Computed values

[HSE06+SOC] Ag2HgSiSe3S (Cm), electron transport: Seebeck coefficient at 600 K (doping 1e+18 per cm³) = -377 μV/K, Seebeck coefficient at 600 K (doping 1e+19 per cm³) = -191 μV/K, Seebeck coefficient at 600 K (doping 1e+20 per cm³) = -71 μV/K
[HSE06+SOC] InAl2P3 (Cc), electron transport: Seebeck coefficient at 600 K (doping 1e+18 per cm³) = -552 μV/K, Seebeck coefficient at 600 K (doping 1e+19 per cm³) = -357 μV/K, Seebeck coefficient at 600 K (doping 1e+20 per cm³) = -179 μV/K, Seebeck coefficient at 600 K (doping 1e+21 per cm³) = -56 μV/K
[r2SCAN+SOC] Cs2Al2Si3O10 (Fdd2), free holes: Seebeck coefficient at 600 K (doping 1e+18 per cm³) = 750 μV/K, Seebeck coefficient at 600 K (doping 1e+19 per cm³) = 551 μV/K, Seebeck coefficient at 600 K (doping 1e+20 per cm³) = 353 μV/K, Seebeck coefficient at 600 K (doping 1e+21 per cm³) = 156 μV/K
[HSE06+SOC] GaSiO3 (P-31m), holes: Seebeck coefficient at 600 K (doping 1e+18 per cm³) = 573 μV/K, Seebeck coefficient at 600 K (doping 1e+19 per cm³) = 376 μV/K, Seebeck coefficient at 600 K (doping 1e+20 per cm³) = 194 μV/K, Seebeck coefficient at 600 K (doping 1e+21 per cm³) = 98 μV/K
[HSE06+SOC] cubic K2LiAlF6 (Fm-3m), holes: Seebeck coefficient at 600 K (doping 1e+18 per cm³) = 867 μV/K, Seebeck coefficient at 600 K (doping 1e+19 per cm³) = 668 μV/K, Seebeck coefficient at 600 K (doping 1e+20 per cm³) = 470 μV/K, Seebeck coefficient at 600 K (doping 1e+21 per cm³) = 271 μV/K
[HSE06+SOC] GeAs4Se7 (P-3m1), free holes: Seebeck coefficient at 600 K (doping 1e+18 per cm³) = 615 μV/K, Seebeck coefficient at 600 K (doping 1e+19 per cm³) = 461 μV/K, Seebeck coefficient at 600 K (doping 1e+20 per cm³) = 264 μV/K, Seebeck coefficient at 600 K (doping 1e+21 per cm³) = 81 μV/K
[r2SCAN+SOC] ordered CuAlSe0.5S1.5 (C2), electron transport: Seebeck coefficient at 600 K (doping 1e+18 per cm³) = -450 μV/K, Seebeck coefficient at 600 K (doping 1e+19 per cm³) = -264 μV/K, Seebeck coefficient at 600 K (doping 1e+20 per cm³) = -139 μV/K
[HSE06+SOC] Ti3B4 (Immm), free holes: Seebeck coefficient at 600 K (doping 1e+18 per cm³) = -2 μV/K, Seebeck coefficient at 600 K (doping 1e+19 per cm³) = -2 μV/K, Seebeck coefficient at 600 K (doping 1e+20 per cm³) = -2 μV/K, Seebeck coefficient at 600 K (doping 1e+21 per cm³) = -1 μV/K
[r2SCAN+SOC] RbNbB2O6 (Pmn21), electron transport: Seebeck coefficient at 600 K (doping 1e+18 per cm³) = -655 μV/K, Seebeck coefficient at 600 K (doping 1e+19 per cm³) = -458 μV/K, Seebeck coefficient at 600 K (doping 1e+20 per cm³) = -268 μV/K, Seebeck coefficient at 600 K (doping 1e+21 per cm³) = -106 μV/K
[r2SCAN+SOC] K3PdH5 (P4/mbm), free holes: Seebeck coefficient at 600 K (doping 1e+18 per cm³) = 672 μV/K, Seebeck coefficient at 600 K (doping 1e+19 per cm³) = 474 μV/K, Seebeck coefficient at 600 K (doping 1e+20 per cm³) = 280 μV/K, Seebeck coefficient at 600 K (doping 1e+21 per cm³) = 115 μV/K
[HSE06+SOC] P2TeSe6 (R3), free holes: Seebeck coefficient at 600 K (doping 1e+18 per cm³) = 708 μV/K, Seebeck coefficient at 600 K (doping 1e+19 per cm³) = 510 μV/K, Seebeck coefficient at 600 K (doping 1e+20 per cm³) = 314 μV/K, Seebeck coefficient at 600 K (doping 1e+21 per cm³) = 130 μV/K
[HSE06] TmMgSn (I4/mmm), free holes: Seebeck coefficient at 600 K (doping 1e+18 per cm³) = -1 μV/K, Seebeck coefficient at 600 K (doping 1e+19 per cm³) = -1 μV/K, Seebeck coefficient at 600 K (doping 1e+20 per cm³) = -1 μV/K, Seebeck coefficient at 600 K (doping 1e+21 per cm³) = 1 μV/K
[HSE06+SOC] BiInS3 (Pnma), electron transport: Seebeck coefficient at 600 K (doping 1e+18 per cm³) = -520 μV/K, Seebeck coefficient at 600 K (doping 1e+19 per cm³) = -324 μV/K, Seebeck coefficient at 600 K (doping 1e+20 per cm³) = -145 μV/K, Seebeck coefficient at 600 K (doping 1e+21 per cm³) = -39 μV/K
[HSE06+SOC] ZnH2C4O4 (C2/c), electron transport: Seebeck coefficient at 600 K (doping 1e+18 per cm³) = -764 μV/K, Seebeck coefficient at 600 K (doping 1e+19 per cm³) = -566 μV/K, Seebeck coefficient at 600 K (doping 1e+20 per cm³) = -368 μV/K, Seebeck coefficient at 600 K (doping 1e+21 per cm³) = -170 μV/K
[r2SCAN+SOC] Zn2P2S6 (C2/m), electron transport: Seebeck coefficient at 600 K (doping 1e+18 per cm³) = -497 μV/K, Seebeck coefficient at 600 K (doping 1e+19 per cm³) = -307 μV/K, Seebeck coefficient at 600 K (doping 1e+20 per cm³) = -176 μV/K, Seebeck coefficient at 600 K (doping 1e+21 per cm³) = -125 μV/K
[r2SCAN+SOC] La2NCl3 (Ibam), free holes: Seebeck coefficient at 600 K (doping 1e+18 per cm³) = 746 μV/K, Seebeck coefficient at 600 K (doping 1e+19 per cm³) = 548 μV/K, Seebeck coefficient at 600 K (doping 1e+20 per cm³) = 353 μV/K, Seebeck coefficient at 600 K (doping 1e+21 per cm³) = 179 μV/K
[HSE06+SOC] ZnBeSi2N4 (I-4), holes: Seebeck coefficient at 600 K (doping 1e+18 per cm³) = 838 μV/K, Seebeck coefficient at 600 K (doping 1e+19 per cm³) = 640 μV/K, Seebeck coefficient at 600 K (doping 1e+20 per cm³) = 443 μV/K, Seebeck coefficient at 600 K (doping 1e+21 per cm³) = 256 μV/K
[r2SCAN+SOC] Sr3B6O11F2 (P21), free holes (remark: The holes are so heavy that they may hop rather than move in bands, which the calculation assumes): Seebeck coefficient at 600 K (doping 1e+18 per cm³) = 770 μV/K, Seebeck coefficient at 600 K (doping 1e+19 per cm³) = 571 μV/K, Seebeck coefficient at 600 K (doping 1e+20 per cm³) = 372 μV/K, Seebeck coefficient at 600 K (doping 1e+21 per cm³) = 165 μV/K
[r2SCAN+SOC] Ge3Si2O(PO4)6 (P-31c), electrons: Seebeck coefficient at 600 K (doping 1e+18 per cm³) = -531 μV/K, Seebeck coefficient at 600 K (doping 1e+19 per cm³) = -335 μV/K, Seebeck coefficient at 600 K (doping 1e+20 per cm³) = -155 μV/K, Seebeck coefficient at 600 K (doping 1e+21 per cm³) = -30 μV/K
[r2SCAN+SOC] YCu2ScO2Se2 (P4mm), free holes (remark: The undoped crystal's own electrons and holes change the coefficient by 10 μV/K or more up to 10¹⁸ per cm³ at 900 K, and the second set's often at heavier doping and lower temperature too. Those values hang on the gap, and on giving electrons and holes the same relaxation time. r2SCAN usually makes a gap too narrow. HSE06 gives these bands a gap of 2.10 eV): Seebeck coefficient at 600 K (doping 1e+18 per cm³) = 720 μV/K, Seebeck coefficient at 600 K (doping 1e+19 per cm³) = 522 μV/K, Seebeck coefficient at 600 K (doping 1e+20 per cm³) = 328 μV/K, Seebeck coefficient at 600 K (doping 1e+21 per cm³) = 152 μV/K
[HSE06+SOC] Ba3Si4P6 (P21/m), electron transport: Seebeck coefficient at 600 K (doping 1e+18 per cm³) = -541 μV/K, Seebeck coefficient at 600 K (doping 1e+19 per cm³) = -345 μV/K, Seebeck coefficient at 600 K (doping 1e+20 per cm³) = -163 μV/K, Seebeck coefficient at 600 K (doping 1e+21 per cm³) = -44 μV/K
[HSE06+SOC] AgAuS (P21/m), electron transport: Seebeck coefficient at 600 K (doping 1e+18 per cm³) = -392 μV/K, Seebeck coefficient at 600 K (doping 1e+19 per cm³) = -204 μV/K, Seebeck coefficient at 600 K (doping 1e+20 per cm³) = -69 μV/K
[HSE06+SOC] BaMgSiS4 (P21/m), holes: Seebeck coefficient at 600 K (doping 1e+18 per cm³) = 683 μV/K, Seebeck coefficient at 600 K (doping 1e+19 per cm³) = 485 μV/K, Seebeck coefficient at 600 K (doping 1e+20 per cm³) = 288 μV/K, Seebeck coefficient at 600 K (doping 1e+21 per cm³) = 95 μV/K
[r2SCAN+SOC] AsOF (Cc), electron transport: Seebeck coefficient at 600 K (doping 1e+18 per cm³) = -687 μV/K, Seebeck coefficient at 600 K (doping 1e+19 per cm³) = -489 μV/K, Seebeck coefficient at 600 K (doping 1e+20 per cm³) = -300 μV/K, Seebeck coefficient at 600 K (doping 1e+21 per cm³) = -142 μV/K
[HSE06+SOC] Sn3SeS2 (P-3m1), electron transport: Seebeck coefficient at 600 K (doping 1e+18 per cm³) = -43 μV/K, Seebeck coefficient at 600 K (doping 1e+19 per cm³) = -122 μV/K, Seebeck coefficient at 600 K (doping 1e+20 per cm³) = -140 μV/K, Seebeck coefficient at 600 K (doping 1e+21 per cm³) = -51 μV/K
[r2SCAN+SOC] LiBaB3S6 (Cc), electron transport: Seebeck coefficient at 600 K (doping 1e+18 per cm³) = -716 μV/K, Seebeck coefficient at 600 K (doping 1e+19 per cm³) = -518 μV/K, Seebeck coefficient at 600 K (doping 1e+20 per cm³) = -319 μV/K, Seebeck coefficient at 600 K (doping 1e+21 per cm³) = -119 μV/K
[HSE06+SOC] As2Te2S (R-3m), electron transport: Seebeck coefficient at 600 K (doping 1e+18 per cm³) = -416 μV/K, Seebeck coefficient at 600 K (doping 1e+19 per cm³) = -244 μV/K, Seebeck coefficient at 600 K (doping 1e+20 per cm³) = -138 μV/K, Seebeck coefficient at 600 K (doping 1e+21 per cm³) = -89 μV/K
[r2SCAN+SOC] NaZn(CO3)(OH) (Pc), free holes: Seebeck coefficient at 600 K (doping 1e+18 per cm³) = 792 μV/K, Seebeck coefficient at 600 K (doping 1e+19 per cm³) = 594 μV/K, Seebeck coefficient at 600 K (doping 1e+20 per cm³) = 396 μV/K, Seebeck coefficient at 600 K (doping 1e+21 per cm³) = 205 μV/K
[HSE06+SOC] SrVO2(PO4) (P21/c), electrons (remark: The electrons are so heavy that they may hop rather than move in bands, which the calculation assumes): Seebeck coefficient at 600 K (doping 1e+18 per cm³) = -777 μV/K, Seebeck coefficient at 600 K (doping 1e+19 per cm³) = -579 μV/K, Seebeck coefficient at 600 K (doping 1e+20 per cm³) = -380 μV/K, Seebeck coefficient at 600 K (doping 1e+21 per cm³) = -182 μV/K
[r2SCAN+SOC] YBiO3 (R3c), electron transport: Seebeck coefficient at 600 K (doping 1e+18 per cm³) = -666 μV/K, Seebeck coefficient at 600 K (doping 1e+19 per cm³) = -468 μV/K, Seebeck coefficient at 600 K (doping 1e+20 per cm³) = -274 μV/K, Seebeck coefficient at 600 K (doping 1e+21 per cm³) = -104 μV/K
[r2SCAN+SOC] Sc(NH3)Cl3 (P-1), free holes: Seebeck coefficient at 600 K (doping 1e+18 per cm³) = 730 μV/K, Seebeck coefficient at 600 K (doping 1e+19 per cm³) = 532 μV/K, Seebeck coefficient at 600 K (doping 1e+20 per cm³) = 335 μV/K, Seebeck coefficient at 600 K (doping 1e+21 per cm³) = 154 μV/K
[HSE06+SOC] Ba2SrHf2O7 (I4/mmm), free holes: Seebeck coefficient at 600 K (doping 1e+18 per cm³) = 839 μV/K, Seebeck coefficient at 600 K (doping 1e+19 per cm³) = 641 μV/K, Seebeck coefficient at 600 K (doping 1e+20 per cm³) = 443 μV/K, Seebeck coefficient at 600 K (doping 1e+21 per cm³) = 247 μV/K